Sr2Sb in I4/mmm, (100) surface, 9.9 Å film / WC / E_vac − E_F: 1.30 eV
BaZn2 in Imma, (110) surface, 4.2 Å film / DFT-r2SCAN / E_vac − E_F: 2.30 eV
tetragonal Nb3Ru4Ta (110) surface in P4/mmm, no. 123, t_film = 10.7 Å / DFT-PBEsol / E_vac − E_F: 4.57 eV
tetragonal Ag5InSr (100) surface in I-4m2, no. 119, t_film = 10.8 Å / DFT-r2SCAN / E_vac − E_F: 3.99 eV
Mg4NiO5 in C2/m, (100) surface, 12.8 Å film / vdW-DF2 / E_vac − E_F: 4.52 eV
orthorhombic Ag2AsSe3 (010) surface in Imm2, no. 44, t_film = 12.0 Å / r²SCAN+SOC (remark: doubtful) / E_vac − E_F: 5.38 eV
tetragonal PdRh2Ru (110) surface in P4/mmm, no. 123, t_film = 7.6 Å / DFT-PBEsol / E_vac − E_F: 5.14 eV
hexagonal CoCu3 (11-20) surface in P-6m2, no. 187, t_film = 6.2 Å / DFT-PBEsol / E_vac − E_F: 4.58 eV
orthorhombic BaCu2Ga5 (010) surface in Immm, no. 71, t_film = 17.7 Å / HSE12s / E_vac − E_F: 4.02 eV
Sc5GeTe4 in I4/m, (110) surface, 12.9 Å film / optPBE-vdW / E_vac − E_F: 3.53 eV
monoclinic Fe2Ir (110) surface in C2/m, no. 12, t_film = 10.5 Å / DFT-PBEsol / E_vac − E_F: 4.54 eV
orthorhombic Ge6Nb2Ti (001) surface in C222, no. 21, t_film = 13.5 Å / DFT-PBEsol / E_vac − E_F: 4.20 eV